crystal  symmetry  method  result
Zn₃Cr₄PaO₁₂  Im-3  r²SCAN+U  interband ε2 (3 eV) 0.97; interband ε2 (5 eV) 5.6
SrCaSn₄  F-43m  r²SCAN  interband ε2 (0.5 eV) 209; interband ε2 (0.75 eV) 51; interband ε2 (1 eV) 20; interband ε2 (1.25 eV) 12; interband ε2 (1.5 eV) 9.3; interband ε2 (2 eV) 7.5
TiTa₂B₆  P6/mmm  r²SCAN  interband ε2 (3 eV) 9.2; interband ε2 (5 eV) 9.4
W₃Mo₄Cr  P4/mmm  r²SCAN  interband ε2 (3 eV) 24; interband ε2 (5 eV) 22
Y₂AcS₄  Cmcm  r²SCAN  interband ε2 (0.5 eV) 7.5; interband ε2 (0.75 eV) 13; interband ε2 (1 eV) 7.4; interband ε2 (1.25 eV) 3.8; interband ε2 (1.5 eV) 2.7; interband ε2 (2 eV) 0.93
Pd3InSb8  R-3  r²SCAN+rVV10  interband ε2 (0.5 eV) 38; interband ε2 (0.75 eV) 29; interband ε2 (1 eV) 40; interband ε2 (1.25 eV) 39; interband ε2 (1.5 eV) 36; interband ε2 (2 eV) 33
La4Bi2SbSe  P2/m  r²SCAN+rVV10  interband ε2 (0.5 eV) 0.92; interband ε2 (0.75 eV) 0.56; interband ε2 (1 eV) 0.64; interband ε2 (1.25 eV) 3.0; interband ε2 (1.5 eV) 6.3; interband ε2 (2 eV) 8.6
SrRhCuSb2  P4/nmm  r²SCAN  interband ε2 (3 eV) 11; interband ε2 (5 eV) 8.8
LaIr₂GaSn  P4/nmm  r²SCAN  interband ε2 (3 eV) 13; interband ε2 (5 eV) 8.0
Zn3In3Ga8  Immm  r²SCAN  interband ε2 (0.5 eV) 208; interband ε2 (0.75 eV) 132; interband ε2 (1 eV) 105; interband ε2 (1.25 eV) 86; interband ε2 (1.5 eV) 59; interband ε2 (2 eV) 28
CaMg₆Al  Amm2  r²SCAN  interband ε2 (3 eV) 4.3; interband ε2 (5 eV) 1.6
GdSiI  P-3m1  r²SCAN+rVV10  interband ε2 (0.5 eV) 38; interband ε2 (0.75 eV) 13; interband ε2 (1 eV) 7.5; interband ε2 (1.25 eV) 5.0; interband ε2 (1.5 eV) 4.3; interband ε2 (2 eV) 4.2
Ca2MgIr2Al  Ibam  r²SCAN  interband ε2 (0.5 eV) 54; interband ε2 (0.75 eV) 41; interband ε2 (1 eV) 35; interband ε2 (1.25 eV) 26; interband ε2 (1.5 eV) 23; interband ε2 (2 eV) 18
Sr2RhCu  R3m  r²SCAN+rVV10  interband ε2 (3 eV) 6.6; interband ε2 (5 eV) 2.6
La₆GeAs₃S₂  C2/m  r²SCAN+rVV10  interband ε2 (0.5 eV) 8.6; interband ε2 (0.75 eV) 6.6; interband ε2 (1 eV) 8.6; interband ε2 (1.25 eV) 7.9; interband ε2 (1.5 eV) 6.3; interband ε2 (2 eV) 5.7
SrRh3BAs  Cmcm  r²SCAN  interband ε2 (0.5 eV) 21; interband ε2 (0.75 eV) 26; interband ε2 (1 eV) 29; interband ε2 (1.25 eV) 28; interband ε2 (1.5 eV) 22; interband ε2 (2 eV) 19
RuIr5  P4/mmm  r²SCAN  interband ε2 (3 eV) 20; interband ε2 (5 eV) 6.6
Ca₃Zn₁₁  Immm  r²SCAN  interband ε2 (3 eV) 10; interband ε2 (5 eV) 4.3
Y₃In  I4/mmm  r²SCAN  interband ε2 (0.5 eV) 59; interband ε2 (0.75 eV) 50; interband ε2 (1 eV) 37; interband ε2 (1.25 eV) 34; interband ε2 (1.5 eV) 29; interband ε2 (2 eV) 18
La2MgZn3Ga4  P-4m2  r²SCAN  interband ε2 (0.5 eV) 49; interband ε2 (0.75 eV) 34; interband ε2 (1 eV) 30; interband ε2 (1.25 eV) 26; interband ε2 (1.5 eV) 25; interband ε2 (2 eV) 24
La₂PdPt₃Zn₄  P-4m2  r²SCAN  interband ε2 (3 eV) 10; interband ε2 (5 eV) 5.5
CoRh3Zn2  P4/mmm  r²SCAN  interband ε2 (3 eV) 12; interband ε2 (5 eV) 5.0
TiPt₂Cu  Pmmn  r²SCAN  interband ε2 (0.5 eV) 26; interband ε2 (0.75 eV) 32; interband ε2 (1 eV) 27; interband ε2 (1.25 eV) 35; interband ε2 (1.5 eV) 29; interband ε2 (2 eV) 29
LaPt₄ZnAl₂  R-3m  r²SCAN  interband ε2 (3 eV) 9.3; interband ε2 (5 eV) 6.9
BaRuAsF  P4/nmm  r²SCAN  interband ε2 (0.5 eV) 1.0; interband ε2 (0.75 eV) 4.0; interband ε2 (1 eV) 3.5; interband ε2 (1.25 eV) 4.3; interband ε2 (1.5 eV) 5.7; interband ε2 (2 eV) 21
BaSrMg₂Sn₂  P-3m1  r²SCAN  interband ε2 (3 eV) 13; interband ε2 (5 eV) 4.8
Y₂IrZn  Amm2  r²SCAN  interband ε2 (0.5 eV) 71; interband ε2 (0.75 eV) 53; interband ε2 (1 eV) 47; interband ε2 (1.25 eV) 40; interband ε2 (1.5 eV) 21; interband ε2 (2 eV) 15
MnCoPtGa  F-43m  r²SCAN  interband ε2 (0.5 eV) 30; interband ε2 (0.75 eV) 7.8; interband ε2 (1 eV) 4.7; interband ε2 (1.25 eV) 4.9; interband ε2 (1.5 eV) 7.8; interband ε2 (2 eV) 11
CeZn  Pm-3m  r²SCAN  interband ε2 (3 eV) 10; interband ε2 (5 eV) 6.7
Sc₁₂MoC₇  R-3  r²SCAN  interband ε2 (3 eV) 7.0; interband ε2 (5 eV) 8.0
perovskite-type HoRh₃B  -  r²SCAN  interband ε2 (3 eV) 14; interband ε2 (5 eV) 11
ScPd₈In₂  C2/m  r²SCAN  interband ε2 (3 eV) 14; interband ε2 (5 eV) 6.0